First-principles data

Compound, Space group, Theory, Average electron effective mass [m_e]
K2TiTeO6, #146, r²SCAN, 1.10